r2SCAN+rVV10 run on CsCuHg5As4Te4Se8 in I-4 finished: magnetic moment = 0.00 Bohr magnetons per atom
anisotropic Eliashberg theory in r2SCAN run on Ti2Pt9Sn in P-3m1 finished: anisotropic Eliashberg T_c (r2SCAN) = 0.0 K
Boltzmann equation in PET-OMat, on a structure that the potential relaxed and DFT didn't run on FeCrF6 in P312, temperature: 300 finished: off-diagonal share of the lattice thermal conductivity at 300 K in an MLIP-based BTE calculation = 2.74 %, four-phonon scattering fraction for heat-carrying phonons at 300 K (BTE, MLIP) = 7.1 %, phonon mean free path at 50% cumulative lattice thermal conductivity at 300 K (BTE, machine-learning potential) = 40.6 nm, a-axis lattice thermal conductivity at 300 K (BTE, machine-learned potential) = 9.46 W/m-K, MLIP-based phonon thermal conductivity in the b direction at 300 K from Boltzmann transport theory = 9.46 W/m-K, c-axis κ_lat at 300 K from Boltzmann transport with a machine-learned force field = 16.02 W/m-K
DFT-HSE06 run on Al3Ge2Sb3 in R3m, temperature: 300 finished: lattice part of the thermal conductivity parallel to c at 300 K (Boltzmann transport theory, HSE06 hybrid DFT) = 25.51 W/m-K
DFT-r2SCAN run on Ga6ON5 in P3m1 finished: volumetric mass density = 5.97 g/cm³, E_compound − E_competing phases = 150 meV per atom, cohesive energy (E_coh) = 4.34 eV atom⁻¹, DOS(E_F) = 0.15 per eV per atom
DFT-r2SCAN run on TlCuTiS3 in Cmcm finished: formation energy from the elements = -0.99 eV atom⁻¹
DFT-r2SCAN run on Cu4MgNb2Te8 in I-4m2, temperature: 600, carriers: holes, doping: 19 finished: best-to-worst-axis S²σ ratio at 600 K from AMSET, at the hole concentration that maximises the best-axis S²σ = 4.2, ZT_max (p-type, T = 600 K, κ_ph assumed) = 0.76, hole deformation potential Ξ_h = 1.4 eV, high-frequency dielectric constant used as input to AMSET = 7.5, low-frequency dielectric constant used as input to AMSET = 8.2, effective POP energy = 22 meV
r2SCAN+U with independent particles and HSE06's gap, where absorption reaches 1 per μm run on chromium vanadate in Pmn21, gap: HSE06, wavelength: 193, thickness: 500 (remark: by direct transitions alone, 0.27 eV above the indirect gap) finished: photon energy at which the absorption coefficient reaches 1 μm⁻¹ = 2.03 eV
DFT-r2SCAN run on HgZn2Sb3 in Pbca finished: phonon mean free path at 50% cumulative lattice thermal conductivity at 300 K (BTE, r2SCAN) = 60.7 nm, directionally averaged lattice thermal conductivity κ_l at 300 K for a monoisotopic composition (Peierls–Boltzmann equation, r2SCAN) = 0.63 W/m-K, Γ_4ph/Γ_total of heat-carrying phonons at 300 K (r2SCAN, BTE) = 16.4 %
DFT-HSE06 run on Cd2Te3O8 in C2/c finished: calculated direct band gap = 4.74 eV
DFT-r2SCAN run on lithium permanganate in Cmcm finished: formation energy from the elements = -1.50 eV atom⁻¹
DFT-HSE06 run on Rb2Te5 in P212121 finished: calculated direct band gap = 1.09 eV
G0W0@PBEsol run on MgHfZr in I4mm, start: PBEsol finished: τ_e at 2 eV (G₀W₀, PBEsol starting point) = 4.6 fs, inelastic mean free path λ for electrons at 2 eV from one-shot GW with a PBEsol starting point = 1.5 nm, quasihole lifetime at 2 eV from one-shot GW on top of PBEsol = 3.1 fs, hot-hole inelastic scattering length at 2 eV by G0W0 starting from PBEsol = 1.1 nm, inelastic mean free path λ for electrons at 5 eV from one-shot GW with a PBEsol starting point = 0.4 nm
r2SCAN+rVV10 run on AlSiS3 in R-3 finished: formation energy from the elements = -0.93 eV atom⁻¹
DFT-r2SCAN run on Be2B2O5 in Pbcn finished: magnetic moment = 0.00 Bohr magnetons per atom
DFT-r2SCAN run on MgInGa2 in P4/mmm, (111) face finished: surface energy σ = 0.45 J m⁻²
DFT-r2SCAN run on Sc6Ni18Ge11 in Immm, (011) face, alternative termination, non-spin-polarized finished: surface energy σ = 1.76 J m⁻²
r2SCAN+rVV10 run on Cd3In4Al in I4/mmm, (301) surface finished: surface energy σ = 0.62 J m⁻²
r2SCAN+rVV10 run on HgZnSeS in R3m finished: BTE-calculated LTC along the a axis at 300 K using r2SCAN = 2.06 W/m-K, phonon thermal conductivity along b at 300 K from r²SCAN Boltzmann transport calculations = 2.06 W/m-K, lattice thermal conductivity κ_L in the c direction at 300 K from the phonon BTE with the r2SCAN functional = 0.98 W/m-K, phonon mean free path at 50% cumulative lattice thermal conductivity at 300 K (BTE, r2SCAN) = 11.1 nm, directionally averaged lattice thermal conductivity κ_l at 300 K for a monoisotopic composition (Peierls–Boltzmann equation, r2SCAN) = 1.73 W/m-K, Γ_4ph/Γ_total of heat-carrying phonons at 300 K (r2SCAN, BTE) = 35.8 %
DFT-HSE06 run on GaGe2Si4As in I-4 finished: calculated direct band gap = 0.88 eV
r2SCAN+rVV10 run on InZr2Se4 in P2/m finished: rigidity modulus = 20 GPa, Young's modulus (Y) = 51 GPa
r2SCAN+rVV10 run on MgP4Te in P21 finished: formation energy from the elements = -0.31 eV atom⁻¹
DFT-HSE06 run on CAsOF7 in P21/m finished: calculated direct band gap = 7.45 eV
r2SCAN's bands fitted to HSE06's (with spin-orbit coupling) run on Cu3Au3Ta2Te8 in R3m, temperature: 600, bands: hse06, carriers: holes, doping: 19 finished: E_g of the adopted band structure in HSE06 with spin-orbit interaction = 1.67 eV
DFT-HSE06 run on TeSe in P1 finished: calculated band-gap energy = 1.02 eV [measured: Se0.5Te0.5 (alloy, P3121): optical gap = 0.75 eV (approximate, nominal composition, optical absorption)]
strained cells' stresses (r2SCAN) run on AgGaTeS in Cc, temperature: 900, bands: hse06, carriers: electrons, doping: 19 finished: longitudinal (P-wave) modulus fed into AMSET = 80 GPa
DFT-r2SCAN run on Mg4SnW2O12 in R-3, (0001) surface finished: ionisation energy = 8.25 eV
G0W0@r2SCAN run on Ti3MoC3 in Cmcm finished: G0W0 electron lifetime at 2 eV = 7.9 fs, G₀W₀ IMFP for 2 eV electrons = 2.1 nm, G₀W₀ IMFP for 5 eV electrons = 0.5 nm, G0W0 hole lifetime at 2 eV = 9.2 fs, inelastic mean free path (IMFP) of 2 eV holes from G₀W₀ = 2.3 nm
DFT-PBEsol run on Zr2CdC in R-3m finished: formation energy from the elements = -0.63 eV atom⁻¹
r2SCAN+rVV10 run on InSb10Te in P3m1 finished: rigidity modulus = 22 GPa, Young's modulus (Y) = 55 GPa
r2SCAN+rVV10 run on YThN2 in I41/amd finished: magnetic moment = 0.00 Bohr magnetons per atom
DFT-r2SCAN run on MgAg4 in I4/m finished: atomic volume = 17.4 Å3/atom